DFT results

At the HSE06 level, Sr₂HfO₄ (I4/mmm, no. 139) (at 15 GPa) shows a calculated VBM–CBM gap of 5.35 eV.
According to mBJ, HfSi₆C₇ (Imm2, no. 44) has a calculated VBM–CBM gap of 1.65 eV.
According to PBE0, La₃YLu₂O₉ (P3m1, no. 156) (+1.5% uniaxial strain along [0001]) has a calculated VBM–CBM gap of 6.07 eV.
According to evGW0@r2SCAN, MgZnGa₂Al₂O₈ (Imm2, no. 44) (-1% biaxial strain in the (001) plane) has a calculated VBM–CBM gap of 6.43 eV.
According to LDA, Mn3Pd5 (P4/mmm) (spins ferromagnetic) has a calculated VBM–CBM gap of 0.00 eV.
At the rVV10 level, CH₆F₆N₃As (R3̄m, no. 166) shows a calculated VBM–CBM gap of 2.38 eV.
At the WC level, Ag₂LiSbTe₄ (I4̄2m, no. 121) shows a calculated VBM–CBM gap of 0.00 eV.
At the PBEsol level, Ti5Pt3 (P4/mmm) shows a calculated VBM–CBM gap of 0.00 eV.
At the HSE06+D3 level, C₈H₁₂Cl₄N₄O₂V₂ (P1̄, no. 2) (at 2 GPa) shows a calculated VBM–CBM gap of 4.02 eV.
At the evGW0@PBEsol level, V2MoO8 (Cmm2) shows a calculated VBM–CBM gap of 2.48 eV.
According to sX-LDA, GeZrO₃ (P4mm, no. 99) has a calculated VBM–CBM gap of 2.10 eV.
At the HSE06 level, wurtzstannite Cu₂HgGeS₄ (+2.25% biaxial strain in the (010) plane, other dimensions held) shows a calculated VBM–CBM gap of 1.14 eV. When unstrained Cu2HgGeS4 (high-temperature orthorhombic, Pmn21) is measured, the band gap is 1.6 eV.